Computed values

* InAs (F-43m) with Hf on 3.12% of the In sites (5.6×10²⁰ cm⁻³), periodic array of neutral dopants, at the undoped r2SCAN+rVV10 lattice, no spin-orbit coupling: LAK on r2SCAN geometries (remark: not checked against measurements; one dopant per cell can't show mixed charge states; dopant states pin the Fermi level, so the carrier count is an estimate) number of free electrons per dopant 0.27
* Zn2SnO4 (P4122) with 3.12% of the Zn atoms replaced by Ga (7.7×10²⁰ cm⁻³), r2SCAN cell dimensions of the dopant-free crystal, periodic neutral dopants on 6-coordinate sites with O ligands, local point group 2, spin-orbit effects excluded: r2SCAN (remark: not checked against measurements; another form is close in energy, and other methods may prefer it) number of free electrons per dopant 1